Computed values

surface obtained by adding 0.8 HCl units per nm² to clean Si(100) with p(2×2) dimer buckling, recoil ejection of SiCl from the surface, recoil: 9.184 eV to whole SiCl, direction: outward normal, Si-Si bonds to surface: 3, depth of group's Si below highest atom: 1.94 Å, cell: 1.18 nm², temperature: 0 K, one trajectory by r2SCAN molecular dynamics -> restoring force on the SiCl group at t = 9.86 fs 3.37 eV/Å, restoring force on the SiCl group at t = 20.52 fs 4.50 eV/Å, restoring force on the SiCl group at t = 34.27 fs 3.75 eV/Å, restoring force on the SiCl group at t = 49.62 fs 2.24 eV/Å, restoring force on the SiCl group at t = 69.42 fs 1.81 eV/Å, restoring force on the SiCl group at t = 93.62 fs 1.20 eV/Å